Calculated properties

With r2SCAN+rVV10, we obtain for a surface Ti atom (bonded to 5 N, and to N of the adsorbate; 0.2 Å above the adsorbate-free surface's top heavy atom) beside the adsorbed product of the step Hf(NEtMe)4 → Hf(NEtMe)3* + NEtMe* on clean TiN(100) surface (at a coverage of 0.86/nm²) (remark: the product may have lower forms) a shortest Ti–N bond length of 2.09 Å, a longest Ti-N bond distance of 2.30 Å and a Ti(surface)-N(adsorbate) bond distance of 2.01 Å.